Computed values

Calculations on an Al4Ti8CN3(10-10) slab [#164] with r²SCAN yield a surface energy of 1.91 J/m2.

With r2SCAN+D4, we obtain for the (0001) surface of Nb2S [P63/mmc] a surface energy of 1.55 J/m2.

Calculations on a Cu2Ni3Sc(130) slab [#65] (treated as non-magnetic) with r²SCAN yield a surface energy of 1.93 J/m2.

With r²SCAN, we obtain for a Mg3S2O12Se(010) slab [#63] a surface energy of 0.70 J/m2.

With r²SCAN, we obtain for a SnFeNb(11-21) slab [#189] a surface energy of 1.27 J/m2.

With r²SCAN, we obtain for a Cd3SrGeS6(201) slab [#9] a surface energy of 0.45 J/m2.

Calculations on a Bi3GeVMoO12(010) slab [#1] with r²SCAN (remark: may be polar) yield a surface energy of 0.44 J/m2.

With r²SCAN, we obtain for a ZnNi2Si(102) slab [#123] (treated as non-magnetic) a surface energy of 1.45 J/m2.